HSE06 gives CaN$_2$W [#194] a computed E$_{gap}$ of 0.7 eV.

r2SCANh gives Bi$_2$O$_3$ [#18] a formation energy from the elements of -1.2 eV/atom. As measured, Bi2O3 (P21/c) has a formation enthalpy of -573.9 kJ/mol.

r2SCAN+U predicts that Ca7Cu16ZnO32 [P-4] has a formation energy from the elements of -1.4 eV/atom.

r2SCAN+rVV10 predicts that the (103) surface of MgIn2 [I4/mmm] has a surface energy σ of 0.6 J/m^2.

r2SCAN+rVV10 gives a (021)-oriented H$_2$K$_2$N surface [#5] (remark: perhaps lowered by a distortion) a surface energy σ of 0.1 J/m^2.

r2SCAN+rVV10 gives Li2SrGeTe4 [I-42m] an elastic shear modulus of 15 GPa and an E-modulus of 38.5 GPa.

HSEsol gives Be$_7$Cu$_{16}$Si$_7$SnSrTe$_{32}$ [#111] a computed E$_{gap}$ of 0.8 eV.

r2SCAN+rVV10 predicts that a (211)-oriented cubic perovskite BaNbO$_3$ surface [#221] has a surface energy σ of 1.8 J/m^2.

r²SCAN gives NaO$_3$W [#127] an incompressibility of 161 GPa.

HSE06+MBD-FI (on r2SCAN+rVV10's structures) predicts that InGaS3 [P3c1] (scheme: MBD-FI, parts: layers) has a HSE06 exfoliation energy per unit area with many-body dispersion (MBD-FI) of 12.9 meV/Å².

r2SCAN+rVV10 predicts that GdSc23Te12S24 [Pmm2] has a ρ of 3.86 g/cm3, a ΔE vs. competing phases of 30 meV atom⁻¹ and a cohesive energy per atom of 5.35 eV/atom.

r²SCAN gives CSi [#164] a formation energy from the elements of -0.2 eV/atom. Measurements on CSi (β, cubic, F-43m) find a formation enthalpy of -65.3 kJ/mol (298 K).